First-principles data

| formula | space group | case | theory | remark | mean electron mass [m_e] |
|---|---|---|---|---|---|
| MgIn2GeN4 | I-4, #82 | - | AM05 | - | 0.11 |
| KAgSnF6 | P312 | - | rSCAN | - | 0.65 |
| RbK3Br4F4 | Amm2, #38 | - | HSE | - | 1.13 |
| Na2SiSeO6 | R3, #146 | - | M11-L | - | 0.60 |
| Ga2AlPAs2 | Imm2 | - | HSE | - | 0.13 |
| Mg2FeH6 | Fm-3m, #225 | at 20 GPa | vdW-DF | - | 0.96 |
| CuNO3 | R-3c, #167 | - | AM05 | - | 2.28 |
| SOCl2 | P21/m, #11 | - | rVV10 | doubtful | 5.34 |
| Sc3Ga2Al2N7 | R-3m | - | r²SCAN | - | 0.40 |
| AgH4MoNO4 | I-4 | - | rVV10 | - | 0.82 |
| BaTiN2 | I-42d | - | r²SCAN+SOC | - | 1.55 |
| Zn5CdS2Se4 | P1, #1 | - | optB88-vdW | - | 0.11 |
| BaSiCl4F2 | I4/mmm, #139 | - | AM05 | doubtful | 0.54 |
| Sb2O2Se | P21/m, #11 | - | r²SCAN+D4 | - | 0.70 |
| HfSnPtS6 | P3m1, #156 | - | DFT-LDA | - | 0.49 |
| In4AlGaN6 | Pm, #6 | - | HISS | - | 0.18 |